{"formula": "polar o-phase (Pca21) HfO₂ (001) film with 6 layers of metal ions and vacuum on both sides", "case": "polar axis c, with 1 × (O replaced by 2 F) on each face per 26 Å² cell, faces named by its polarization as cut", "xc": "r2SCAN+rVV10", "remark": "not checked against measurements; the film left that phase as it relaxed, and what it became depends on the search", "slab excess energy over the bulk crystal and isolated HF and H₂O at 0 K, divided by the combined area of both faces [J/m^2]": 0.080, "formation energy relative to bulk monoclinic P21/c and gas-phase HF and H₂O at 0 K [meV per cation]": 66.7, "vacuum-level shift on going from the negatively to the positively polarised face [eV]": 0.00}
{"formula": "a free-standing (101) film of 8 cation layers cut from polar orthorhombic (Pca21) ZrO2", "case": "polar axis c, with 5 H2O taken up on each face per 37 Å² cell", "xc": "r2SCAN+rVV10", "remark": "not checked against measurements; includes the effect of the field from its faces' net charge; it may have no barrier to the lower form; only metastable", "surface excess energy per unit area relative to the parent crystal and gaseous H₂O at 0 K, averaged over both sides [J/m^2]": -0.669, "energy with respect to the bulk monoclinic (P21/c) phase and isolated H₂O at 0 K [meV per cation]": -158.7, "E − E_min (E_min: lowest energy found for this film) [meV per cation]": 12}